r²SCAN+rVV10//rev-vdW-DF2 gives N₂H₄ adsorbed on C₆H₆-precovered Mo(110) with 1.7 C₆H₆ per nm² (A = 1.75 nm²) (remark: the same calculation in rev-vdW-DF2 missed its lab check on clean surfaces) an E_ad (negative = bound) of -1.46 eV.

DFT (r2SCAN) gives a Ga atom (bonded to 5 O; 3.99 Å from the defect) at an O vacancy holding one H (charge +1; as H on metal; the missing O was bonded to 1 In and 3 Zn; nearest metals Zn at 1.9 Å, Zn at 2.3 Å, Zn at 2.5 Å, In at 2.8 Å and Zn at 3.8 Å) in amorphous mixed oxide of indium, gallium and zinc in the atomic proportions 2:1:2 (remark: such values missed their lab check; a learned potential made the glass; the sign means little, as η is near 1) a nuclear quadrupole coupling constant C_Q of ⁷¹Ga of 16.0 MHz and a quadrupole asymmetry parameter η of 0.91.

r²SCAN+rVV10 predicts that the reaction Ge* + 2 BCl3(g) → [2 B in Ge's place, with 2 Cl adsorbed]* + GeCl4(g) at a top Ge atom (originally bonded to 5 O) on uncovered (110) surface of GeO₂ in the rutile structure (cell area 1.43 nm²) (remark: not checked against measurements; sensitive to the slab's thickness) has a reaction energy for the conversion step of -2.78 eV.

ωB97M-V//ωB97X-D3(BJ) predicts that the gas-phase dissociative ionization e⁻ + SH(NMe2) → SH + NMe2⁺ (rearranged) + 2 e⁻ (remark: not checked against measurements) has a thermodynamic threshold (T = 0 K) of 8.29 eV.

r²SCAN with semicore states predicts that a Zn atom (bonded to 4 O at 1.91 to 1.99 Å) in amorphous oxide of Ga and Zn in the atomic ratio 1:5 (melt-quench model no. 7, without defects) (remark: such values missed their lab check; a learned potential made the glass) has a ⁶⁷Zn quadrupolar coupling constant C_Q of 16.3 MHz.

DFT-PBEsol gives the band of the twist of CH2 bonded to C and N (one mode per cell) at the reacting site before the step O-Hf(NEtMe)(OH)2* + H2O → O-Hf(OH)3* + HNEtMe (earlier: Hf(NEtMe)4 binds at O-H and loses NEtMe as HNEtMe, then H2O replaces the grafted group's NEtMe with OH, releasing HNEtMe (twice)) on α-cristobalite SiO₂(101) slab bearing 4.9 single silanols (≡Si-OH) per square nanometer of surface (simulation cell of 1.6 nm²) (remark: not checked against measurements) an IR intensity per cell with the field normal to the surface of 1.3 km/mol.

r²SCAN+rVV10 gives the reaction AlMe3 → AlMe2* + Me* (dissociative adsorption) on anatase TiO₂(101) without adsorbates (simulation cell of area 1.16 nm²) (remark: charges from the smooth valence density) a QTAIM charge on the reacting Ti atom at the transition state of 2.27 e, a QTAIM charge on the reacting O atom at the transition state of -1.38 e, a QTAIM charge on the reacting Al atom at the transition state of 2.31 e and a QTAIM charge on the reacting C atom at the transition state of -0.40 e.

LAK ΔSCF on r²SCAN geometries gives an O atom (of a hydroxyl; neighbours In at 2.18 Å (which has 5 O), In at 2.18 Å (6 O); H at 0.968 Å; 0.97 Å from the defect) at interstitial H (charge -1; as a hydroxyl; nearest metals In at 2.5 Å, In at 2.6 Å, In at 2.7 Å, Ga at 2.8 Å and Ga at 3.1 Å) in amorphous oxide of In and Ga in the atomic ratio 2:1 (remark: a learned potential made the glass; metals trap two of the electrons, and in HSE06 such forms are almost never as stable as charge +1; includes a lasting rearrangement of the glass; without the cell's charged background, about 0.2 eV higher per unit of positive charge) an O 1s BE shift vs. mean O BE of the defect-free film of 1.59 eV.

ωB97X-D3(BJ) predicts that the reactant complex of the gas-phase ligand exchange WHF5 + BH3 → WH2F4 + BH2F (singlet) has an interatomic distance R(W-F) for the bond cleaved during the reaction of 1.82 Å, a W-F Mayer bond order (bond broken by the reaction) of 1.14, an interatomic distance R(B-H) for the bond cleaved during the reaction of 1.28 Å, a B-H Mayer bond order (bond broken by the reaction) of 0.50, a r(W–H) for the bond made in the reaction of 1.89 Å and a W-H MBO (bond formed on reaction) of 0.43.

r²SCAN ΔSCF on r²SCAN+rVV10 geometries gives a C atom (bonded to 3 H and C) of intact adsorbed EtOH on pristine Ta(110) (surface concentration Γ = 0.81 nm⁻²) (remark: not checked against measurements; at best metastable, as a reacted form is lower) a core-level C 1s binding-energy shift (relative to C bonded to 3 H and C in gaseous EtOH, after adding the adsorbate-free surface's work function) of -0.32 eV, an initial-state part of the C 1s shift (relative to C bonded to 3 H and C in gaseous EtOH, after adding the adsorbate-free surface's work function) of 1.70 eV and a final-state (screening) part of the C 1s shift (relative to C bonded to 3 H and C in gaseous EtOH, after adding the adsorbate-free surface's work function) of -2.02 eV.

DFT (r2SCAN) predicts that K diffusion by exchange with a vacancy in TaN (space group P6̄2m, No. 189) (on the Ta sublattice, in a pair with one Ta vacancy) (remark: not checked against measurements; may not be converged with the cell's size) has an impurity–vacancy binding energy (positive if attractive) of 1.12 eV.

HSE06-D3(BJ)//r²SCAN+rVV10 gives the ligand transfer F* + Zn(CH3)2 → CH3* + ZnF(CH3), which hands CH3 to a top Al atom (originally bonded to 2 O and 2 F) on am-Al₂O₃ with 7.2 F per nm² of surface (cell area 1.11 nm²) (remark: not checked against measurements; one patch of a glass that a learned potential made; the surface is metastable, as it has a lower form) an energy of the most stable bound configuration located relative to reactants at infinite separation of -1.20 eV and an energy of the separated products relative to the most strongly bound state found of 1.87 eV.

DD-r²SCAN predicts that Ti on Hf's site next to interstitial H in HfO2 (space group Pca21) (in its lowest form at each charge) (remark: not checked against measurements) has a relaxation volume for q = +1, E_F at the VBM of -3.4 Å³, a relaxation volume in charge state +1 with the Fermi level at the conduction band minimum of -1.6 Å³, a biaxial strain coefficient of the formation energy ((001) plane, tensile strain positive) in charge state +1, Fermi energy at the valence-band maximum of 92 meV/% and a strain derivative of the defect formation energy under uniaxial tension along [100], charge state +1, Fermi level at the VBM of 2 meV/%.

r²SCAN+rVV10 predicts that a shorted MIM structure with VN(001) plates and a (001)-oriented P4mm PbZr₀.₅Ti₀.₅O₃ insulator (17 cation planes thick, ending in (Zr,Ti)O2, ordered alloy, rock-salt VN strained to fit the film, abrupt single-domain model) (remark: not checked against measurements; carriers spilled into the film in r2SCAN+rVV10, so barriers and fields reflect a pinned band edge, not the interface) has an out-of-plane polarization ratio P_mid-film/P_bulk of 94 %.

hybrid DFT (HSE06) gives Sb on N's site in wurtzite AlN (space group P63mc) (charge +1, spin 1/2, about C3v symmetry, nucleus: Al with 4 N at 1.85 to 1.95 Å and 1 Al at 2.61 Å, 4.73 Å from the atom with the most spin, mean of 3 alike) (remark: the isotropic part lacks core polarization) a principal ²⁷Al hyperfine coupling of smallest magnitude of 6.23 MHz, an intermediate-magnitude principal value of the ²⁷Al hyperfine tensor of 6.52 MHz and an aluminum-27 A-tensor principal value with the largest magnitude of 11.1 MHz.

r²SCAN ΔSCF on r²SCAN+rVV10 geometries gives an O atom (in C4H11O3P; bonded to H and P; donating an H bond to Cl; one of 2 alike) of reacted BuPO3H2 (bonded to the surface, from which Cl came loose) on Cl-terminated Si(100)-(2×1) (one Cl per dimer atom) (surface concentration Γ = 0.42 nm⁻²) (remark: not checked against measurements; other products may be lower) a core-level O 1s binding-energy shift (relative to O bonded to H and P in gaseous BuPO3H2) of -0.48 eV, an initial-state part of the O 1s shift (relative to O bonded to H and P in gaseous BuPO3H2) of 1.40 eV and a final-state (screening) part of the O 1s shift (relative to O bonded to H and P in gaseous BuPO3H2) of -1.88 eV.

r²SCAN+rVV10 gives (Ga, Gd)-codoped w-AlN with Ga on 12.5% and Gd on 12.5% of cation sites (cell relaxed to zero stress, single Al₃₆Ga₆Gd₆N₄₈ SQS, all units switched together via the layered hexagonal phase) (remark: 4f levels left out) a V‡ per cation site of 21.74 Å³, a c/a ratio in the transition-state geometry of 1.290 and a calculated bandgap (at the transition state) of 2.64 eV.

rev-vdW-DF2 gives an ordered monolayer of the silanetriol C10H7F17O3Si (O-H* + R-Si(OH)3 → O-Si(OH)2R* + H2O, R = 1H,1H,2H,2H-perfluorodecyl) on hydroxylated wurtzite ZnO(0001), with 5.6 bridging OH per nm² (surface density 2.77 molecules per nm², 1 in each cell) (remark: this kind of calculation missed its lab check; the polar slab has an unscreened field; such tilts were far too large; the silanes aren't cross-linked; protons moved, so the layer isn't quite the equation's product; includes a rearrangement of the surface) a chain tilt angle from the surface normal of 46 degrees.

harmonic transition-state theory on optB88-vdW//rev-vdW-DF2 gives the dissociation of adsorbed Ir(CH₂CHCH₂)₃ into adsorbed Ir(CH₂CHCH₂)₂(CH₂CHCH) and H on O-precovered Ir(111) (5.0 O atoms per nm²) (A = 1.61 nm²) (remark: the same calculation in rev-vdW-DF2 missed its lab check on clean surfaces' barriers; the barrier may be far too high, as the top wasn't joined to the reactant; the barrier may be too low, as DFT didn't follow the whole path; no saddle, as the path falls straight to the products; may be too fast, as any rise to the separated fragments isn't counted) a log10 of the forward rate constant in s⁻¹ at 200 °C of 9.2, a log10 of the forward rate constant in s⁻¹ at 300 °C of 9.8 and a log10 of the forward rate constant in s⁻¹ at 400 °C of 10.2.

HISS gives a normal Si-O bond in the near-interface region of SiO₂ on Si-strained Si₀.₅Ge₀.₅(001) (0.6 Å into the Si0.5Ge0.5 from interface 1, total charge 0, reaction: Si-O + HF → Si-F + H-O) (remark: one path at one site in one model; not checked against measurements) an E_IS relative to neutral site + HF(g) of 0.21 eV, a transition-state energy relative to the isolated neutral site and gas-phase HF of 1.27 eV and an energy change from the isolated neutral site and gaseous HF to the final state of 0.73 eV.

DFT-PBEsol gives dysprosium- and fluorine-doped TiO₂ anatase (1 Dy in place of titanium and 1 F in place of oxygen in 16 formula units) (most stable configuration found, fully relaxed, Pm symmetry, ideal anatase axes, a ≤ b) (remark: not checked against measurements; functionals give different space groups) a cell length a of 3.774 Å, a lattice parameter b of 3.798 Å, a length of lattice vector c of 9.784 Å, a volume per f.u. of 35.06 Å³ and a largest deviation of α, β or γ from 90° of 0.1 degrees.

PBEsol on HSE06 geometries predicts that Ca on Y's site next to F on O's site in cubic Y2O3 (space group Ia-3) (charge -1, spin 1/2, on the Y site with 6 O at a mean 2.28 Å, about C1 symmetry, nucleus: Y with 5 O at 2.22 to 2.33 Å and 1 F at 2.42 Å, 4.0 Å from the atom with the most spin) has an atomic spin population (Voronoi partitioning) of 0.122 electrons.

r²SCAN on HSE06 geometries gives Co on Si's site in 3C-SiC (space group F-43m) (3C polytype, charge -1, spin 2, about D2d symmetry) a total carbon spin population of 1.11 electrons, a total cobalt spin population of 2.63 electrons and a total silicon spin population of 0.26 electrons.

r²SCAN+rVV10 gives Pt in an interstitial position (Ptᵢ) in CdI2-type HfS₂ (remark: the spin is unsure; a lower state may be missing) an unpaired-spin count for q = +4 of 0.0, an unpaired-spin count for q = +3 of 1, an unpaired-spin count for q = 0 of 0.0 and a Pt site-projected magnetic moment inside the PAW augmentation sphere, defect charge +3 of 0.40 μB.

HSE06 on r²SCAN geometries predicts that an In atom (bonded to 5 O; 2.61 Å from the defect) at an O vacancy holding one H (charge +1; as H on metal; the missing O was bonded to 2 In and 2 Zn; nearest metals In at 1.9 Å, Zn at 2.0 Å, Zn at 2.4 Å, In at 2.6 Å and Ga at 3.5 Å) in amorphous mixed oxide of indium, gallium and zinc in the atomic proportions 5:1:3 (remark: such values missed their lab check, which had only other elements; a learned potential made the glass; the sign means little, as η is near 1) has an indium-115 quadrupolar coupling C_Q of 256 MHz.

ωB97X-D3(BJ) predicts that gaseous RuH(SiH3O)F4 (remark: spin-contaminated; a species has a lower, rearranged form) has a total dipole moment of 3.51 D.

r²SCAN+rVV10 predicts that ML SiS (structure type: SnS) (geometry optimization started from a polar phase) (remark: not checked against measurements; another form is lower than the polar one) has an armchair lattice constant of 4.727 Å, a zigzag-direction cell parameter of 3.325 Å, a separation of the two outermost atomic planes of 2.51 Å and an armchair-axis polar displacement δ of the metal atoms of 0.844 Å.

harmonic transition-state theory on optB88-vdW//rev-vdW-DF2 predicts that the dissociation of adsorbed RuO₄ into adsorbed RuO₃ and O on H-precovered Ru(101̄5) (14.8 H atoms per nm²) (A = 1.35 nm²) (remark: the same calculation in rev-vdW-DF2 missed its lab check on clean surfaces' barriers; the layer rearranges into a higher form than its reference, and a lower one may exist; the layer has a lower arrangement that the search missed; may be too fast, as any rise to the separated fragments isn't counted; further bonds break past the saddle) has a log10 of the forward rate constant in s⁻¹ at 200 °C of 9.2, a log10 of the forward rate constant in s⁻¹ at 300 °C of 9.8 and a log10 of the forward rate constant in s⁻¹ at 400 °C of 10.2.

PBEsol + harmonic transition-state theory on rescaled r²SCAN geometries and vibrations gives P hopping between interstitial positions in TiN (space group Fm3̄m, No. 225) (resting configuration: P substitutes for N and expels it, in P2 gas at 1 bar, ideal dilute solution without compound formation) (remark: not checked against measurements; the small cell strains the interstitial, raising its energy; the small cell strains the saddle, raising its energy; a lower path may have been missed) a common logarithm of the permeability coefficient in atoms per metre per second at 100 °C of -102.8, a common logarithm of the permeability coefficient in atoms per metre per second at 400 °C of -48.9 and a common logarithm of the permeability coefficient in atoms per metre per second at 800 °C of -24.0.

HSE06 ΔSCF on r²SCAN geometries gives an In atom (with a share of the trapped electrons; neighbours O at 2.12, 2.18 and 2.50 Å; nearest metal Zn at 2.68 Å; 3.03 Å from the defect) at an O vacancy holding one H (charge -1; as H on metal; the missing O was bonded to 2 In and 2 Zn; nearest metals Zn at 1.9 Å, In at 2.1 Å, Zn at 2.7 Å, In at 3.0 Å and Ga at 3.2 Å) in amorphous mixed oxide of indium, gallium and zinc in the atomic proportions 1:1:2 (remark: not checked against measurements; a learned potential made the glass; metals trap two of the electrons, and in HSE06 such forms are almost never as stable as charge +1; without the cell's charged background, about 0.2 eV higher per unit of positive charge) an In 3d BE shift vs. mean In BE of the defect-free film of 0.09 eV.

hybrid DFT (HSE06) gives Se on As's site next to a vacancy of Ga in zinc-blende GaAs (space group F-43m) (in its lowest form at each charge) (remark: it may have changed its form) a strain-induced change in formation energy of the defect in charge state -1 with the Fermi level at the valence band maximum, most favourable orientation, (001) biaxial strain of -2% of -318 meV.

r²SCAN+rVV10//rev-vdW-DF2 gives Al(iPr-amd)I2 adsorbed on Al-terminated θ-CuAl2(001) (iPr-amd: N,N'-diisopropylacetamidinate) (remark: the same calculation in rev-vdW-DF2 missed its lab check on binding energies; some starts fell apart, so it may be short-lived) an adsorption Gibbs free energy ΔG_ads(T, p) at T = 200 °C and p = 10 Pa, harmonic approximation of 0.20 eV.